Calculated properties

Calculations on LuHf₂Be₂Ge₂ (space group Immm) with DFT (r2SCAN) yield a ΔEf of -0.63 eV atom⁻¹.
Calculations on Ir₂Si (space group Fm3̄m) with DFT (r2SCAN) yield a ΔEf of -0.53 eV atom⁻¹.
With DFT (r2SCAN), we obtain for ScZrPt₆ (space group Fm3̄m) a ΔEf of -1.13 eV atom⁻¹.
With r²SCANh, we obtain for PbLaGaTiO6 (space group R3) a ΔEf of -2.76 eV atom⁻¹.
Calculations on Y₃AlN (space group Pm3̄m) with DFT (r2SCAN) yield a ΔEf of -1.06 eV atom⁻¹.
With r²SCAN+U, we obtain for α-copper pyrovanadate a ΔEf of -1.78 eV atom⁻¹.
Calculations on WSiO₄ (space group I4₁/amd) with r²SCAN+U yield a ΔEf of -2.23 eV atom⁻¹.
With HSEsol, we obtain for KN₃H (space group P1) a ΔEf of -0.19 eV atom⁻¹.
Calculations on Na₄Al₂TaNbO₁₀ (space group Pm) with PBE0 yield a ΔEf of -2.66 eV atom⁻¹.
Calculations on Cr₄Ti₅GeO₁₈ (space group P1) with HSEsol yield a ΔEf of -2.80 eV atom⁻¹.
Calculations on LaMo₅ReSe₂S₆ (space group P1) with DFT (r2SCAN) yield a ΔEf of -1.05 eV atom⁻¹.
With DFT (r2SCAN), we obtain for AcZn2 (space group Imma) a ΔEf of -0.33 eV atom⁻¹.
Calculations on ZnTaNbO₆ (space group P2₁2₁2) with hybrid DFT (HSE06) yield a ΔEf of -2.57 eV atom⁻¹.
Calculations on dichromium carbide (space group Pnnm) (no spin) with DFT (r2SCAN) yield a ΔEf of 0.06 eV atom⁻¹.
Calculations on In3Ir4Sb3Te6 (space group R3) with DFT (r2SCAN) yield a ΔEf of -0.39 eV atom⁻¹.
With DFT (r2SCAN), we obtain for Be₁₅AlC₈ (space group F4̄3m) a ΔEf of -0.16 eV atom⁻¹.
With r²SCAN+U, we obtain for Rb4Cu2HgO4 (space group Pbam) a ΔEf of -1.12 eV atom⁻¹.
With hybrid DFT (HSE06), we obtain for Au3PS4 (space group I-42m) a ΔEf of 0.02 eV atom⁻¹.
Calculations on LaAc3Al4O12 (space group Im-3m) with hybrid DFT (HSE06) yield a ΔEf of -3.42 eV atom⁻¹.
Calculations on YAu₂O₄ (space group I4₁/a) with DFT (r2SCAN) yield a ΔEf of -1.48 eV atom⁻¹.
With DFT (r2SCAN), we obtain for ThIr3B2 (space group P6/mmm) a ΔEf of -0.75 eV atom⁻¹.
With DFT (r2SCAN), we obtain for NbAl5 (space group R-3c) a ΔEf of -0.26 eV atom⁻¹.
With DFT (r2SCAN), we obtain for CsCdSb (space group P4/nmm) a ΔEf of -0.53 eV atom⁻¹.
Calculations on Ba₃Lu₂In₂O₉ (space group R3) with DFT (r2SCAN) yield a ΔEf of -2.88 eV atom⁻¹.
Calculations on CuPb₂ (space group P4₂/mnm) with DFT (r2SCAN) yield a ΔEf of 0.21 eV atom⁻¹.
With DFT (r2SCAN), we obtain for ScTi₄C₄O (space group P4/nmm) a ΔEf of -1.45 eV atom⁻¹.
With DFT (r2SCAN), we obtain for Sr7Pb2Be6Ti8O31 (space group C2) a ΔEf of -3.14 eV atom⁻¹.
Calculations on HoV₆Sn₆ (space group P6/mmm) with DFT (r2SCAN) yield a ΔEf of -0.26 eV atom⁻¹.
With DFT (r2SCAN), we obtain for CdGa₄ON₄ (space group Imm2) (no spin) a ΔEf of -0.71 eV atom⁻¹.
Calculations on BaZn(CO3)F2 (space group P63/m) with hybrid DFT (HSE06) yield a ΔEf of -2.47 eV atom⁻¹.
Calculations on Ca₂YS₃ (space group P3̄m1) with DFT (r2SCAN) yield a ΔEf of -2.38 eV atom⁻¹.
With DFT (r2SCAN), we obtain for RhGa₈ (space group C2/m) a ΔEf of -0.14 eV atom⁻¹.